Calculated properties

Calculations on LaZn$_{3}$As$_{3}$ [R$\bar{3}$] with DFT (r2SCAN) yield a shear modulus of 36 GPa and a Young's modulus of 91 GPa. With DFT (r2SCAN), we obtain for Pt$_{3}$Ga$_{2}$Si$_{4}$ [Pmmn] a shear modulus of 32 GPa and a Young's modulus of 89 GPa.